DFT results

crystal & symmetry & functional & result \\
\hline
ordered PdIn0.5Ga0.5 & P4/mmm & GGA-PBEsol & elastic Debye temperature 251.7 K \\
Ba2AgZn3Sb4 & P-4m2 & r²SCAN & bulk modulus 51 GPa \\